DFT results

Compound & System & Theory & Remark & Result \\
\hline
a-SiO2 surface at a coverage of 4.1 F nm⁻² & etch step (*O)3SiF + FNO(g) → (*O)2SiF2 + *ONO (FNO breaking the Si-O back bond), Si center, neighbors before reaction F (1.56 Å), O (1.61 Å), O (1.62 Å) and O (1.64 Å), scission of the 1.64 Å bond, 1.45 nm² cell & HSE06-D3(BJ)//r2SCAN+rVV10 & not checked against measurements; one patch of a glass that a learned potential made; one site of one small amorphous model; the surface is metastable, as it has a lower form & adsorption energy before reaction (negative if bound) -0.22 eV; reaction energy (from the separated reactants to the product) -1.29 eV \\
clean vicinal Si(001)-2×1 with rebonded SB steps & reaction SnH4(g) → SnH3* + H* (dissociative adsorption) at the two atoms of the upper terrace's last dimer (bare Si and bare Si), slab model with a 4.73 nm² lateral cell & HSE06-D3(BJ)//r2SCAN+rVV10 & not checked against measurements; a structure isn't fully relaxed; the steps were kept buckled, though a level form with spins is lower in some methods; the surface has already gained unpaired spins & adsorption energy before reaction (negative if bound) -0.65 eV \\
Ge(111) whose top-layer Ge atoms each carry one Br & etch step (*Ge)3GeBr + H2O(g) → (*Ge)2GeBr(OH) + *GeH (H2O breaking the Ge-Ge back bond), periodic surface cell, 1.25 nm² in area & r2SCAN+rVV10 & not checked against measurements & adsorption energy before reaction (negative if bound) -0.17 eV; reaction energy (from the separated reactants to the product) 1.31 eV \\
β-phase Si3N4 (0001) surface functionalized with NH2 at 6.0 groups/nm² and NH at 6.0 groups/nm² & etch step (*N)SnF3 + HF(g) → *NH + SnF4(g) (HF breaking the last Sn-N back bond; once the site has reacted with 2 HF; Sn in place of the reacting Si atom; the site also has a dative bond to *NH; the site also has a dative bond to *NH2), simulation box with 1.50 nm² in-plane area & HSE06-D3(BJ)//r2SCAN+rVV10 with a ωB97M-V cluster correction & not checked against measurements & adsorption energy before reaction (negative if bound) -0.86 eV \\